With transition-state theory on HSE06-D3(BJ)//r²SCAN+rVV10, we obtain for the etch step (*Si)2(*SiH)Si(OH) + HF(g) → (*Si)2SiF(OH) + *SiH2 (HF breaking the Si-Si dimer bond) on silicon (100)-(2×1) with a single hydrogen on each dimer atom (1.18 nm² surface cell) (remark: r2SCAN+rVV10 missed its lab check on barriers) a base-10 logarithm of the forward rate per unoccupied site in s⁻¹, from the gas at 1 Torr, 25 °C of -16.6, a base-10 logarithm of the forward rate per unoccupied site in s⁻¹, from the gas at 1 Torr, 250 °C of -8.2, a base-10 logarithm of the forward rate per unoccupied site in s⁻¹, from the gas at 1 Torr, 600 °C of -3.6, a base-10 logarithm of the forward rate constant in s⁻¹ at 25 °C, with the adsorbed state as the initial state of -14.1, a base-10 logarithm of the forward rate constant in s⁻¹ at 250 °C, with the adsorbed state as the initial state of -2.6 and a base-10 logarithm of the forward rate constant in s⁻¹ at 600 °C, with the adsorbed state as the initial state of 3.5.

With binary-encounter-Bethe (BEB) theory on Hartree-Fock orbitals with an ωB97M-V threshold, we obtain for gaseous TiF3Cl (name: chlorotrifluorotitanium) (remark: not checked against measurements; Hartree-Fock's electronic state may differ from DFT's) a maximum total electron ionization cross section σ<sub>max</sub> of 8.16 Å² and an electron energy at the peak of the ionisation cross section of 102 eV.

With r²SCAN+rVV10, we obtain for structurally rearranged NH<sub>2</sub>- and NH-functionalized amorphous Si<sub>3</sub>N<sub>4</sub> that has adsorbed 1.7 HF molecules per square nanometer (1.16 nm² surface cell) (remark: a rebuilt layer, which a real surface needn't reach; one patch of a glass that a learned potential made) a mean net atomic charge (Bader) before modification, surface Si that gains 1 added F neighbours of 3.21 e, an avg. Bader partial charge, surface Si carrying 1 added F, after modification of 3.26 e, a d<sub>bb</sub>(Si–N), mean over intact back bonds, before modification, surface Si bonded to 1 added F of 1.707 Å and a mean d(Si–N) of intact back bonds, post-modification, surface Si with 1 added F of 1.709 Å.

With DD-PBE0 on HSE06 geometries, we obtain for substitutional Ge on the Al site paired with a H interstitial defect in sapphire (aluminum(III) oxide) (charge +1, spin 1/2, about C1 symmetry, nucleus: Ge with 5 O at 1.82 to 2.14 Å, part of the defect and with the most spin) (remark: this charge is never the stable one) an e²qQ/h of ⁷³Ge of 31.7 MHz and an atomic spin population (Voronoi partitioning) of 0.421 electrons.

With HSE06 + Boltzmann transport with a constant mean free path, we obtain for CaMo6S8 (R-3) (r2SCAN structure) (remark: the same calculation in r2SCAN missed its lab check) a weak-field ordinary Hall coefficient at 295 K with the magnetic field along the a axis of 11.5 ×10⁻¹⁰ m³/C, an ordinary part of the weak-field Hall coefficient at 295 K for H//c (R<sub>H</sub> < 0 if electron-like) of 8.89 ×10⁻¹⁰ m³/C and an orientation-averaged normal Hall coefficient at 295 K (low field, negative for n-type conduction) of 10.7 ×10⁻¹⁰ m³/C.

Calculations on an In atom (neighbours O at 2.11, 2.12, 2.14, 2.23, 2.29 and 2.32 Å; nearest metal Ga at 3.07 Å; 5.43 Å from the defect) at an O vacancy (charge +1; the missing O was bonded to 3 In; nearest metals In at 2.1 Å, In at 2.3 Å, In at 2.4 Å, Ga at 3.6 Å and Zn at 3.7 Å) in low-density amorphous InGaZnO<sub>4</sub> (5.53 g/cm³) with LAK on r²SCAN geometries (remark: not checked against measurements; a learned potential made the glass; the isotropic part lacks core polarization; this form is never the stable one in HSE06) yield an isotropic hyperfine interaction with the indium-115 nucleus of 102 MHz, a principal value of A(¹¹⁵In) with the smallest magnitude of 100 MHz, a principal value of A(¹¹⁵In) with the second-largest magnitude of 101 MHz and a ¹¹⁵In A-tensor principal value (largest by absolute value) of 106 MHz.

With r²SCAN ΔSCF, we obtain for an O atom (neighbours Zn at 1.92 Å (which has 4 O), Zn at 2.00 Å (5 O), In at 2.02 Å (4 O); 2.41 Å from the defect) at an O vacancy holding one H (charge -1; as H on metal; the missing O was bonded to 1 Ga and 2 Zn; nearest metals Ga at 1.5 Å, Zn at 1.7 Å, Zn at 1.8 Å, Zn at 2.7 Å and Ga at 3.3 Å) in amorphous In-Ga-Zn oxide (In:Ga:Zn = 1:3:6) (remark: not checked against measurements; a learned potential made the glass; metals trap two of the electrons, and in HSE06 such forms are almost never as stable as charge +1; without the cell's charged background, about 0.2 eV higher per unit of positive charge) an E<sub>B</sub>(O 1s) − ⟨E<sub>B</sub>(O 1s, defect-free film)⟩ of -0.67 eV.

With CCSD(T)//ωB97X-D3(BJ), we obtain for the gas-phase ion-pair formation e⁻ + BMeI → BI⁻ + CH3⁺ + e⁻ (remark: not checked against measurements) a thermochemical reaction threshold ΔE(0 K) of 12.09 eV.